First-principles data

Crystal, Space group, Case, Functional, Result
CdHg2Cu2Te5, R3m, -, r²SCAN, DOS within ~0.2 eV of E_F 0.498 states/eV per atom
W4Ta, "R-3m, No. 166", "(11-20) biaxial strain, ε = +1%", HSE06, DOS within ~0.2 eV of E_F 0.314 states/eV per atom; ΔE vs. the undeformed cell 4.462 meV per atom; half-trace of the in-plane stress tensor (compression negative) 4.614 GPa
SiSe2F5, "C2/m, No. 12", +0.75% [100]/[010] shear strain, v2-sregTM, DOS within ~0.2 eV of E_F 0.116 states/eV per atom
V2SbS, "R3m, No. 160", -, PBEsol, DOS within ~0.2 eV of E_F 1.101 states/eV per atom; average Fermi velocity 2.487 10⁵ m/s; Voigt–Reuss–Hill shear modulus 42.94 GPa; E_Hill 116.5 GPa; c11 198.6 GPa; c12 101.0 GPa
AlB3N3As, "Cm, No. 8", -, PBEsol, DOS within ~0.2 eV of E_F 0.176 states/eV per atom
RhZr2Mg, "P4mm, No. 99", P = 4.5 GPa, optB88-vdW, DOS within ~0.2 eV of E_F 0.493 states/eV per atom; average Fermi velocity 4.067 10⁵ m/s
Ag2CaGe2, "I4/mmm, No. 139", -, LAK, DOS within ~0.2 eV of E_F 0.303 states/eV per atom
ZrCo2Ge2, "I4/mmm, No. 139", "(110) biaxial strain, ε = +0.8%", optB88-vdW, DOS within ~0.2 eV of E_F 0.646 states/eV per atom